DFT results

rev-vdW-DF2 run on ordered MoSe0.25Te1.75 in #156, substitutional antimony on the tellurium site (site 3 of 7), 1/21 substitution finished: ΔE_sub = 1.03 eV
PBEsol run on BiSbTe3, substitutional cadmium on the antimony site in a sheet, 1/4 substitution (remark: doubtful) finished: ΔE_sub = 0.33 eV
PET-OMat-S+D3(BJ) (machine-learned potential) run on bütschliite K2CaC2O6, substitutional barium on the potassium site, 1/8 substitution finished: ΔE_sub = -1.20 eV
PBEsol run on Ti2AlC MAX phase, substitutional gallium on the aluminum site, 1/8 substitution (remark: doubtful: it includes the strain energy of another functional's geometry) finished: ΔE_sub = -0.24 eV
PBE+D3 run on ordered CuAl0.5Ga0.5O2 in #164, substitutional mercury on the copper site, 1/8 substitution (remark: doubtful: it includes the strain energy of another functional's geometry) finished: ΔE_sub = 1.62 eV
PBEsol run on Y4ZnP4O in #215, substitutional fluorine on the oxygen site, 1/4 substitution finished: ΔE_sub = -0.40 eV
PBE run on CuCo2BiO4 in P-1, Mn substituting for Cu, 1 in 4 (remark: doubtful: it includes the strain energy of another functional's geometry) finished: ΔE_sub = -0.66 eV
LDA run on Sc5AlN6 in #12, substitutional selenium on the nitrogen site (next to 6 Sc), 1/12 substitution (remark: doubtful: it includes the strain energy of another functional's geometry) finished: ΔE_sub = 3.87 eV
r²SCAN+D4 run on Na3OCl in Pm-3m, Br substituting for Cl, 1 in 8 finished: ΔE_sub = 0.25 eV
r2SCAN run on Si5C in #156, substitutional boron on the carbon site, 1/4 substitution (remark: doubtful: it includes the strain energy of another functional's geometry) finished: ΔE_sub = -0.89 eV
PBEsol run on ThPt2 in #227, substitutional lutetium on the thorium site, 1/8 substitution finished: ΔE_sub = -0.46 eV
revPBE run on layered Li2MnO3 in C2/m, Cd substituting for Li (site 2 of 3), 1 in 12 (remark: doubtful: it includes the strain energy of another functional's geometry) finished: ΔE_sub = 3.89 eV